Simulation summary

* monoclinic RbMgSbS3 in P21/m: r2SCAN+rVV10 shifted to the HSE06 gap theoretical offset of the absorption onset above the band gap 0.26 eV, photon energy at which the direct absorption coefficient reaches 10 μm⁻¹ 3.15 eV, α_direct at λ = 589 nm 0.00 per μm, maximum theoretical PV efficiency for a 0.5-micrometer-thick absorber (direct absorption only) 8.6 %
* Mg4Pt15Zn in P4/mmm: r²SCAN optical reflectivity R at 450 nm 66 %, optical reflectivity R at 550 nm 67 %, optical reflectivity R at 633 nm 63 %, optical reflectivity R at 650 nm 64 %
* As4Se2S3 in C2/c: r2SCAN+rVV10 electron effective mass parallel to the layers 0.54 mₑ, electron effective mass for density of states calculations 1.8 mₑ, electron effective density of states (Nc) at 300 K 6e+19 cm⁻³, gap to the next-higher conduction band 0.19 eV, mh 0.73 mₑ, in-plane hole effective mass m*h,∥ 0.51 mₑ
* hexagonal V4GaC2P in P-6m2: r²SCAN V 3d projected DOS at the Fermi level (states/eV per V atom) 0.91, Ga 4s projected DOS at the Fermi level (states/eV per Ga atom) 0.024, Ga 4p projected DOS at the Fermi level (states/eV per Ga atom) 0.11, C 2p projected DOS at the Fermi level (states/eV per C atom) 0.046, P 3p projected DOS at the Fermi level (states/eV per P atom) 0.057
* tetragonal Sr3Cu2Fe2O5S2 in I4/mmm: r²SCAN antiferromagnetic ordering temperature 677 K, molecular-field ordering temperature 1430 K, Curie–Weiss temperature -1530 K, magnon bandwidth W 154 meV, maximum magnon propagation speed 54 km s⁻¹
* monoclinic SrPt2GaSn in P21/m, 119Sn Mössbauer effect: r²SCAN Sn isomer shift δ (vs. CaSnO3 or SnO2) 1.69 mm/s, quadrupole splitting ΔEQ of Sn -0.35 mm/s, Vzz(Sn) 4.21 ×10²¹ V/m², asymmetry parameter η of the Sn EFG tensor 0.19
* orthorhombic Ca5As4 in Cmce: r2SCAN+rVV10 c-axis electron effective mass 0.50 mₑ, electron effective mass along b 0.66 mₑ, effective mass of electrons along the crystallographic a axis 11 mₑ
* monoclinic Tl5US5 in C2/m: r2SCAN+rVV10 Tl 6s electron count per atom (filled states) 1.8, occupied Tl 6s band centre relative to the VBM -4.29 eV, Tl 6p electron count per atom (filled states) 1.0, U 6d electron count per atom (filled states) 2.6, U 5f electron count per atom (filled states) 2.8, occupied U 5f band centre relative to the VBM -0.72 eV
* trigonal Tl3ZnMn2F9 in P-3m1: r2SCAN+U Zn–F nearest-neighbor distance 2.05 Å, Mn–F nearest-neighbor distance 2.12 Å, Tl–F nearest-neighbor distance 2.95 Å
* orthorhombic LaZn3Ge in Cmcm: r²SCAN elastic tensor component C11 125 GPa, elastic tensor component C12 67.7 GPa, elastic tensor component C13 51.7 GPa, elastic tensor component C22 117 GPa, elastic tensor component C23 60.5 GPa, elastic tensor component C33 140 GPa
* tetragonal MgNbPt6 in P4/mmm: r²SCAN DOS at the Fermi level (SOC included) 0.51 per eV per atom, cohesive energy including spin-orbit coupling 5.58 eV/atom
* orthorhombic Y7GeS5 in Cmcm: r²SCAN average net Bader charge per Y atom 1.57 e, average net Bader charge per Ge atom -2.39 e, average net Bader charge per S atom -1.72 e